When tetragonal ThHfI₈ (I4̄m2) is calculated with r²SCAN, the mean electron mass is 0.97 electron masses.